{"compound": "Ge11 Sn3", "space_group": "R3m, No. 160", "system": "Al-for-Sn substitution (AlSn) (site 2 of 3), 1/9 substitution", "method": "PBEsol", "density of states within about 0.4 eV of the Fermi level [states/eV per atom]": 0.111}
{"compound": "Mg3Cd2Zn3O8", "space_group": "Pm", "system": "Li substituting for Zn (site 3 of 3), 1 in 6", "method": "r2SCAN", "lattice constant a [Å]": 5.716, "lattice constant b [Å]": 3.314, "lattice constant c [Å]": 10.81, "mean distance from the doped site to its 4 nearest neighbours [Å]": 2.019, "change in volume per atom [%]": -0.298}
{"compound": "HfPd14Al", "space_group": "P4/mmm", "system": "neutral Pd vacancy (site 3 of 5), 32-atom cell", "method": "r²SCAN+SOC", "density of states within about 0.4 eV of the Fermi level [states/eV per atom]": 0.903}
{"compound": "Sc2SiTe", "space_group": "R-3m", "system": "(10-10) surface, 5.7 Å film", "method": "r2SCAN", "surface energy [J/m2]": 1.20}
{"compound": "Ru5 Sc6 Sn1", "space_group": "C2/m, No. 12", "system": "La-for-Sc substitution (LaSc) (9-fold site), 1/12 substitution", "method": "PBEsol", "density of states within about 0.4 eV of the Fermi level [states/eV per atom]": 0.456}
{"compound": "Mg1 Sc3 Zn1", "space_group": "Cmcm, No. 63", "system": "(010) facet, film thickness 9.5 Å", "method": "PBEsol", "work function [eV]": 3.26}
{"compound": "Mo5 S7 Se1 Te2", "space_group": "Cm, No. 8", "method": "rev-vdW-DF2", "mean electron effective mass [m_e]": 0.70}
{"compound": "V3 W1", "space_group": "Fm3̄m, No. 225", "system": "(110) facet, film thickness 6.4 Å", "method": "LDA+SOC", "surface energy [J/m2]": 3.09}